Calculated properties

## the reaction SiCl4* → SiCl3* + Cl* on Si-terminated NbSi2(10-12) precovered with 13.7 Si per nm², 1.53 nm² cell
harmonic transition-state theory on RPBE//rev-vdW-DF2 results
remark: the layer has a lower arrangement that the search missed; may be too fast, as any rise to the separated fragments isn't counted; the reactant is unbound in this method, so this means little
log10 of the forward rate constant in s⁻¹ at 200 °C: 6.2
log10 of the forward rate constant in s⁻¹ at 300 °C: 7.2
log10 of the forward rate constant in s⁻¹ at 400 °C: 7.9

## elementary step Hf(NH)Br₃* → HfBr₃* + NH* on HfN(100) with mixed Hf/N termination
harmonic transition-state theory on r²SCAN+rVV10//rev-vdW-DF2 results
remark: the same calculation in rev-vdW-DF2 missed its lab check on barriers; only an estimate, as no saddle converged
log10 of the forward rate constant in s⁻¹ at 200 °C: -14.2
log10 of the forward rate constant in s⁻¹ at 300 °C: -9.5
log10 of the forward rate constant in s⁻¹ at 400 °C: -6.3
log10 of the backward rate constant in site⁻¹ s⁻¹ at 300 °C and unit coverages: 8.9